[PBEsol] monoclinic CdZnNb2Se7 (space group C2, No. 5) (remark: doubtful): electron effective mass m* = 0.80 mₑ